| crystal | space group | case | functional | remark | result |
|---|---|---|---|---|---|
| MgCdZnO3 | P2/m | - | PBEsol | - | formation energy -1.65 eV/atom |
| InSnBi | I4mm | (100) surface plane, 9.0 Å film | r2SCAN | - | average nearest-neighbour interatomic distance 3.184 Å; slab thickness between the outermost nuclei 7.697 Å; shortest interatomic distance d_min 3.073 Å |
| W3MoS7Se | Pm | sheet, 2 layers | r2SCAN+rVV10 | doubtful | ionization potential (IP) 5.25 eV |
| YCu6Ga6 | C2/m | - | SOGGA11 | - | average DOS within approximately ±0.4 eV of the Fermi level 0.260 states/eV per atom |
| TiPt2Zn2 | C2/m | (100) surface plane, 9.2 Å film | PBEsol | - | γ_surf 1.89 J/m² |
| WMoSSe3 | P2/m | - | rVV10 | - | K_0 52 GPa |
| Mg3CdSe4 | P-43m | neutral Cd vacancy (V_Cd), 32-atom cell | EV93 | - | total magnetization of the cell 2 μ_B; highest spin moment of any atom 0.245 μ_B |
| Cd2MgS3 | Cc | - | HSE06 | - | mean bond length at the Mg site for 4-fold coordination 2.451 Å |
| Sr4Hf3TiO12 | P-1 | F substituting for O (site 5 of 6), 1 in 24 | r2SCAN | doubtful | total magnetization of the cell 0.261 μ_B; highest spin moment of any atom 0.126 μ_B |
| Cr2B | Fddd | - | PBEsol | - | formation energy -0.42 eV/atom |
| LaBiO2I2 | P4mm | - | SevenNet-l3i5+D3(BJ) (machine-learned potential) | - | volume 25.7 Å³ per atom |
| Cu2CdSiS4 | Pmn21 | C substituting for S (C_S) (site 2 of 3), 1 in 16 | r2SCAN | - | cell parameter a 7.430 Å; lattice parameter b 6.480 Å; unit-cell edge length c 6.218 Å; average distance from the dopant site to its 4 nearest neighbors 1.959 Å; volume change per atom -2.092 % |
| Sc3AsTe3 | P21/m | neutral As vacancy (V_As), 28-atom cell, from the pure elements | PET-MAD-S 1.6 (machine-learned potential) | - | E_f 4.17 eV |
| LaCo3Ga2 | P6/mmm | In substituting for Ga (In_Ga), 1 in 12 | AM05 | doubtful: it includes the strain energy of another functional's geometry | ΔE_sub 1.24 eV |
| La2Ti3MnB4 | C222 | - | SOGGA11 | doubtful: it includes the strain energy of another functional's geometry | formation energy -0.18 eV/atom |
| Mg6RhAg | C2/m | In substituting for Mg (In_Mg) (13-fold site), 1 in 24 | LDA | - | average DOS within approximately ±0.4 eV of the Fermi level 0.323 states/eV per atom |